Computed values

Cd3 Hg4 S1 Te6 in Cm
functional: PET-MAD-S 1.6 (machine-learned potential)
formation energy: -0.38 eV atom⁻¹

TaVO5 in Pnma
functional: r2SCAN meta-GGA
formation energy: -2.86 eV atom⁻¹

AgAs2 in P21/c
functional: GGA-PBEsol
formation energy: 0.09 eV atom⁻¹

HfTi2PtAu2Al3 in Amm2
functional: PET-OMAD-S (machine-learned potential)
formation energy: -0.68 eV atom⁻¹

ordered Hg₀.₅Zn₀.₅Se in I4̄2d
functional: r2SCAN+SOC
remark: doubtful: it includes the strain energy of another functional's geometry
formation energy: -0.56 eV atom⁻¹

Mg2 Pd3 Sn2 in R3m
functional: optPBE-vdW
remark: doubtful: it includes the strain energy of another functional's geometry
formation energy: -0.60 eV atom⁻¹

Co1 Ir5 in P6̄2m
functional: MACE-MPA-0 (machine-learned potential)
remark: not the ground state
formation energy: 0.05 eV atom⁻¹

Al3 Pd1 Rh2 Zr3 in P6̄2m
functional: rev-vdW-DF2
remark: doubtful: it includes the strain energy of another functional's geometry
formation energy: -0.86 eV atom⁻¹

Au2 Co2 Cu1 Hf3 in Ama2
functional: HSE06 hybrid DFT
remark: doubtful: it includes the strain energy of another functional's geometry
formation energy: -0.28 eV atom⁻¹

Ag1 Mn1 Zn1 in P4/nmm
functional: DFT-LDA
remark: doubtful: it includes the strain energy of another functional's geometry
formation energy: -0.01 eV atom⁻¹

Bi1 Na3 O4 in P2/c
functional: r2SCAN meta-GGA
formation energy: -1.57 eV atom⁻¹
experiment: formation enthalpy = -288 kcal/mol (298 K)

Au6 Cu3 In4 Pd3 in Fmmm
functional: BLYP
remark: doubtful: it includes the strain energy of another functional's geometry
formation energy: -0.07 eV atom⁻¹

ReOF2 in C2/m
functional: DFT-LDA
remark: doubtful: it includes the strain energy of another functional's geometry
formation energy: -2.02 eV atom⁻¹

P2 Sb1 Sn4 in R3̄m
functional: SG4
remark: doubtful: it includes the strain energy of another functional's geometry
formation energy: -0.07 eV atom⁻¹

Ga1 Pt4 Sc5 in P4/mmm
functional: GGA-PBEsol
formation energy: -1.10 eV atom⁻¹

Ge8 S3 Se3 Te2 in Cm
functional: r2SCAN+rVV10
formation energy: -0.18 eV atom⁻¹

YScGa6Al4N12 in C2
functional: rSCAN
remark: doubtful: it includes the strain energy of another functional's geometry
formation energy: -1.06 eV atom⁻¹

B1 Fe1 Ni1 in Ima2
functional: r2SCAN+rVV10
remark: doubtful: it includes the strain energy of another functional's geometry
formation energy: -0.22 eV atom⁻¹

Y6Pb3GeSi4 in P1
functional: PET-OMAD-S (machine-learned potential)
formation energy: -0.64 eV atom⁻¹

B1 Sb2 Ti6 in P6̄2m
functional: r2SCAN meta-GGA
formation energy: -0.60 eV atom⁻¹

Ge1 O8 Si1 Zn4 in I4̄
functional: HSE06 hybrid DFT
formation energy: -1.93 eV atom⁻¹

Mg3S2Se in Immm
functional: HSE06 hybrid DFT
formation energy: -1.52 eV atom⁻¹

Al3 Pt2 Rh1 in P4/mmm
functional: r2SCAN meta-GGA
formation energy: -1.04 eV atom⁻¹

Hf3 Pt1 Se8 in C2/m
functional: N12
remark: doubtful: it includes the strain energy of another functional's geometry
formation energy: -0.99 eV atom⁻¹